PBE gives Ti4NbN5 (R-3m) (-0.75% uniaxial strain parallel to [11-20]) a unit-cell parameter c of 37.43 Å, a D_calc of 6.012 g/cm^3, a mean nearest-neighbor separation of 2.126 Å, a shortest center-to-vertex distance in the Ti coordination polyhedron of 2.110 Å, a largest Ti–ligand distance in the first coordination shell of 2.133 Å and a mean transverse normal strain of 0.193 %.
PBE predicts that ordered AlIn0.5Ga0.5S3 (R3) has a calculated minimum vertical band gap of 1.554 eV.
PBE predicts that Zr4Al2CN (P312) has a N(E) within ~0.4 eV of EF of 0.359 states/eV per atom.
PBEsol predicts that ordered Mg0.75Zn0.25S (Pm-3m) has a lowest optical phonon frequency at Γ (imaginary shown as negative) of 43.56 cm⁻¹.
MACE-MPA-0 (machine-learned potential) predicts that RhCo3 (Pmm2) (+3% strain along [001], no Poisson relaxation) has an energy relative to the unstrained structure of 10.14 meV per atom and a uniaxial stress σ (positive in tension) of 8.667 GPa.
rev-vdW-DF2 gives Ge2SbGaTe5 (P3m1) a lattice parameter a of 4.200 Å, a unit-cell parameter c of 16.73 Å, a D_calc of 6.335 g/cm^3, a mean nearest-neighbor separation of 2.929 Å, a shortest center-to-vertex distance in the Ge coordination polyhedron of 2.936 Å and a largest Ge–ligand distance in the first coordination shell of 3.001 Å.
PBEsol gives ScGa3Al2N6 (P3m1) a volume per atom of 12 Å3/atom.
PBEsol gives Pb2F3Cl (R3m) (remark: without LO-TO splitting) a highest Γ-point phonon frequency of 297 cm⁻¹.